First-principles data

PBE gives the (100) surface of PbCaO2 [Pmma] (9.8 Å film) a calculated bandgap energy of 1.25 eV.
PBE predicts that the (100) surface of ordered Hf0.5Ti0.5O2 [No. 4] (14.8 Å film) has a surface formation energy of 1.23 J/m2.
LDA predicts that the (11-20) surface of TiTaNbC3 [No. 156] (6.2 Å film) has a surface formation energy of 3.92 J/m2.
rVV10 predicts that a 2D form of 1T-hafnium disulfide [No. 164] (3 layers) has a hole effective mass (harmonic mean over directions) of 0.314 mₑ.
PBEsol predicts that ordered In0.8Ga0.2As [No. 160] has a volume of 27.1 Å^3/atom.
PBEsol predicts that the neutral Va_{Br} defect in a sheet of TiPBr (36-atom cell) (remark: doubtful) has a M_tot per cell of 0.500 μB and a maximum atom-resolved spin moment of 0.036 μB.
PBEsol predicts that Ag2PdSn [No. 156] (remark: doubtful) has an average DOS within approximately ±0.2 eV of the Fermi level of 0.371 states/eV per atom and a ⟨vF⟩ of 6.930 10⁵ m/s.
PBEsol gives the (10-10) surface of HfZr2CN2 [No. 164] (11.2 Å film) a ⟨dNN⟩ of 2.170 Å, a separation of the film's two opposite outermost atomic planes of 9.934 Å and a minimum nearest-neighbour distance of 2.015 Å.